DFT results

Formula & Space group & Case & Theory & Remark & Result \\
\hline
(11-20) Mn4AlSnC2 surface & P-6m2 & 5.9-Å-thick slab & PBEsol+DMFT & not the ground state & largest lasting moment of a d shell in the paramagnet 2.618 μB; largest instantaneous moment of a d shell 3.005 μB \\
Mn3Ni & I4/mmm & Mg substituting for Mn (site 1 of 2), 1 in 24 & PBEsol+DMFT & - & largest lasting moment of a d shell in the paramagnet 1.556 μB; largest instantaneous moment of a d shell 2.516 μB \\
MnCo2Sn & Fm-3m & - & PBEsol+DMFT & - & largest lasting moment of a d shell in the paramagnet 3.560 μB; largest instantaneous moment of a d shell 3.709 μB \\
MoCo3 & Pmmn & - & PBEsol+DMFT & - & largest lasting moment of a d shell in the paramagnet 0.393 μB; largest instantaneous moment of a d shell 1.771 μB; mass enhancement of the quasiparticles 1.606 \\
MnFeCo2Ni4 & P4mm & Zn-for-Ni substitution (next to 4 Co, 4 Fe and 4 Ni), 1 out of 16 & PBEsol+DMFT & - & largest lasting moment of a d shell in the paramagnet 3.421 μB; largest instantaneous moment of a d shell 3.609 μB \\
Mg2Mo3O8 & P63mc & Te substituting for Mg (4-fold site), 1 in 4 & PBEsol+DMFT & - & largest lasting moment of a d shell in the paramagnet 0.168 μB; largest instantaneous moment of a d shell 1.628 μB \\
In3Se4 & R-3m & Pd substituting for In (3-fold site), 1 in 12 & PBEsol+DMFT & - & largest lasting moment of a d shell in the paramagnet 0.198 μB; largest instantaneous moment of a d shell 0.929 μB \\
nickel gallium oxide (NiGa2O4) & I41/amd & - & PBEsol+DMFT & - & largest lasting moment of a d shell in the paramagnet 1.939 μB; largest instantaneous moment of a d shell 1.958 μB \\
manganese(II) selenide (MnSe) & P63/mmc & (11-20) surface, 7.5-Å-thick slab & PBEsol+DMFT & not the ground state & largest lasting moment of a d shell in the paramagnet 4.144 μB; largest instantaneous moment of a d shell 4.221 μB \\
CrIr3 & Pm-3m & - & PBEsol+DMFT & - & largest lasting moment of a d shell in the paramagnet 1.003 μB; largest instantaneous moment of a d shell 2.251 μB \\
CoPt3 & Pm-3m & Mn substituting for Co, 1 in 8 & PBEsol+DMFT & - & largest lasting moment of a d shell in the paramagnet 3.973 μB; largest instantaneous moment of a d shell 4.076 μB \\
VRu4Si3 & P4/mmm & neutral Ru-on-vanadium antisite defect, 32-atom supercell & PBEsol+DMFT & - & largest lasting moment of a d shell in the paramagnet 0.990 μB; largest instantaneous moment of a d shell 1.974 μB \\
trirutile Ta2VO6 & - & Sc-for-vanadium substitution, 1 out of 4 & PBEsol+DMFT & not the ground state & largest lasting moment of a d shell in the paramagnet 2.895 μB; largest instantaneous moment of a d shell 2.997 μB \\
Heusler MnCo2Ge & - & Ni-for-Ge substitution, 1 out of 8 & PBEsol+DMFT & - & largest lasting moment of a d shell in the paramagnet 3.388 μB; largest instantaneous moment of a d shell 3.574 μB \\
Co5GaC2 & Immm & - & PBEsol+DMFT & not the ground state & largest lasting moment of a d shell in the paramagnet 0.460 μB; largest instantaneous moment of a d shell 1.518 μB; mass enhancement of the quasiparticles 1.542 \\
6R-TaS2 & R3m & Cr substituting for Ta (site 1 of 2), 1 in 8 & PBEsol+DMFT & - & largest lasting moment of a d shell in the paramagnet 2.779 μB; largest instantaneous moment of a d shell 3.084 μB \\
Cu4MnTe4 & I-42m & Fe substituting for Mn, 1 in 4 & PBEsol+DMFT & - & largest lasting moment of a d shell in the paramagnet 3.860 μB; largest instantaneous moment of a d shell 3.964 μB \\
MgNi3 & P63/mmc & - & PBEsol+DMFT & - & largest lasting moment of a d shell in the paramagnet 0.223 μB; largest instantaneous moment of a d shell 0.971 μB; mass enhancement of the quasiparticles 1.994 \\
LaCo4B & P6/mmm & - & PBEsol+DMFT & - & largest lasting moment of a d shell in the paramagnet 1.128 μB; largest instantaneous moment of a d shell 1.694 μB \\
BiCrF6 & R-3 & - & PBEsol+DMFT & - & largest lasting moment of a d shell in the paramagnet 2.943 μB; largest instantaneous moment of a d shell 3.026 μB \\
Fe2Co & I4/mmm & neutral Fe vacancy defect, 27-atom supercell & PBEsol+DMFT & - & largest lasting moment of a d shell in the paramagnet 2.353 μB; largest instantaneous moment of a d shell 2.666 μB \\
TaCo3 & I4/mmm & Mo substituting for Ta, 20% Mo & PBEsol+DMFT & - & largest lasting moment of a d shell in the paramagnet 0.438 μB; largest instantaneous moment of a d shell 1.755 μB \\
MnCr2SnO6 & R3 & - & PBEsol+DMFT & - & largest lasting moment of a d shell in the paramagnet 4.827 μB; largest instantaneous moment of a d shell 4.845 μB \\
CsAgRuBr3Cl3 & P1 & - & PBEsol+DMFT & - & largest lasting moment of a d shell in the paramagnet 1.720 μB; largest instantaneous moment of a d shell 2.113 μB \\